According to optB88-vdW//r²SCAN+rVV10, trimethylaluminium adsorbed on a full inhibitor layer of acetic acid (bound by AcOH + OH* → C2H3O2* + H2O; 3.4 per nm²) on amorphous SiO<sub>2</sub> film surface with an areal OH density of 4.1/nm² (1.45 nm² supercell) (remark: not checked against measurements; one patch of a glass that a learned potential made; the slab has a lower form) has a molecular adsorption energy (negative if bound) of -1.25 eV.